Computed values

[r²SCAN] tetragonal FePd2Pt5 [I4/mmm, no. 139], external pressure of 1.5 GPa: density of states N(E) averaged over approximately EF ± 0.2 eV = 0.804 states/eV per atom, spin polarization near the Fermi level = 1.98 %, maximum site-projected spin moment = 3.490 μB
[r²SCAN] trigonal AgAl3Ti [P3m1, no. 156], external pressure of 10 GPa: ΔV/V0 = -8.357 %
[r²SCAN] HfTi2Zn2Al2 [C2/m], +0.75% biaxial strain in the (001) plane: strain-induced change in total energy = 1.233 meV per atom, average of the two in-plane principal stresses (tension taken as positive) = 1.621 GPa
[rVV10] monoclinic Al2Se5 [C2/m, no. 12], external pressure of 1.5 GPa: mean atomic volume = 24.4 Å3/atom
[MVS] orthorhombic Cu3Ni2 [Immm, no. 71]: magnetic moment = 0.24 μ_B/atom
[GGA-PBEsol] hexagonal LuNiPb [P6_3mc, no. 186], external pressure of 8 GPa: mean atomic volume = 18.4 Å3/atom
[r²SCAN] tetragonal GaIr4Sc5 [P4/mmm, no. 123] (remark: doubtful): density of states N(E) averaged over approximately EF ± 0.2 eV = 0.264 states/eV per atom
[vdW-DF] orthorhombic Mg2O7Zn5 [Imm2, no. 44], ordered Imm2 structure with 43% unlike-atom pairs: heat of formation = -2.14 eV atom⁻¹
[r2SCAN0] rhombohedral BGaP2 [R3m, no. 160]: computed smallest direct gap = 2.604 eV
[r²SCAN] tetragonal NbO6Sr2Zr [I4/m, no. 87]: theoretical density = 5.596 g/cm³, mean NN distance = 2.153 Å, lattice parameter a = 5.725 Å, c = 8.245 Å, average of the 6 shortest interatomic distances from the Nb site = 2.023 Å
[HSE] NaGaAs [C2/m]: computed bandgap energy = 0.71 eV
[GGA-PBEsol] tetragonal H5IrSr2 [I4mm, no. 107]: hole eff. mass (directional harmonic avg.) = 1.141 m₀, Hill shear modulus = 29.30 GPa, Hill-averaged Young's modulus = 72.59 GPa, elastic modulus C11 = 78.33 GPa, elastic modulus C12 = 33.86 GPa